Computed values

| crystal | symmetry | system | theory | result |
|---|---|---|---|---|
| BeCdZnTe3 (beryllium cadmium zinc telluride) | P3m1 | (11-20) slab, 6.4 Å slab | GLLB-SC | calculated band gap 2.92 eV |
| wurtz-kesterite Cu2ZnSiS4 | - | substitutional Cd impurity at the Cu site (site 2 of 2), 1-in-8 replacement | r2SCAN meta-GGA | unit cell dimension a 6.157 angstrom; cell parameter along the b axis 6.414 angstrom; lattice parameter c 9.689 angstrom; ⟨dNN⟩ (dopant site, 4-fold coordination) 2.511 angstrom; lattice volume change on a per-atom basis 3.091 % |
| Zr2Ga | P63/mmc | (11-20) surface, 9.6 Å film | DFT-LDA | E_vac − EF 4.28 eV |
| MnN (manganese nitride) | I4/mmm | substitutional P impurity at the N site, 1-in-16 replacement | HISS | largest on-site spin moment 3.754 Bohr magnetons |
| Y6BiO12 (yttrium bismuth oxide) | R-3 | substitutional S impurity at the O site (3-fold site), 8.33% S substitution | r2SCAN meta-GGA | N(E) within ~0.4 eV of EF 0.447 states/eV per atom |
| Mg3Hf2TiN6 | - | (100) film, about 13 Å thick (on the ordered crystal's own axes), with Zn for the outermost Mg | GW (G₀W₀@r2SCAN) | calculated Eg^dir 2.433 eV |
| MgAu8Al2 | C2/m | - | DFT (PBEsol) | mean atomic volume 16.6 Å³/atom |
| Zr2MoN3 (zirconium molybdenum nitride) | C2/m | (100) slab, 5.7 Å slab | r2SCAN meta-GGA | mean distance to the closest neighbouring atom 2.101 angstrom; z_max − z_min of the slab's atomic positions 4.012 angstrom; minimum nearest-neighbour distance 1.939 angstrom |
| intermetallic Mg2Ta2Ir3 | R-3m | substitutional Ru impurity at the Ir site (11-fold site), 1-in-12 replacement | HISS | N(E) within ~0.4 eV of EF 0.278 states/eV per atom |
| Ti2Nb2CN3 | P4mm | - | rev-vdW-DF2 | N(E) within ~0.2 eV of EF 0.419 states/eV per atom |
| NaAcPb2S4 | I-4m2 | - | HSE06 hybrid DFT | unit cell dimension a 5.989 angstrom; lattice parameter c 11.89 angstrom; density 6.171 g/cc; mean distance to the closest neighbouring atom 2.963 angstrom; average nearest-neighbor distance around S (CN = 6) 2.987 angstrom |
| Ga2SeS | Cm | two-dimensional (2D) nanosheet, number of layers: 2 | HSE06+D3 | calculated band gap 2.75 eV |